| Crystal | Case | Method | Remark | log10 permeability in mol/(m s Pa) at 25 °C (dilute-gas limit, median of 5 cells) |
|---|---|---|---|---|
| densified amorphous SiO2 | one NH3 molecule | transition-state theory on r²SCAN+rVV10 | not checked against measurements; the glass is a bond-switching model; may hold only below about 10^5 Pa; uncertain by an order of magnitude or more; a real film may be far more permeable; in some cells a lower path may be missing, or one of the path's saddles is unconfirmed, so the barrier may be too low | -34.4 |